Q: What does BLYP give for the (10-10) surface of LaIr2PdAl4 (space group R-3m) (3.7 Å film)?
A: The workfunction is 3.14 eV.